cubic antiperovskite Na₃OCl, +2% biaxial strain in the (001) plane; r2SCAN; calculated Eg (direct): 2.608 eV